formula & space group & theory & magnetic moment [μB/atom] \\
\hline
La$_2$SnSe & I4$_1$/amd & DFT-r2SCAN & 0.00 \\
MgIn$_2$N$_2$ & R-3m & rev-vdW-DF2 & 0.00 \\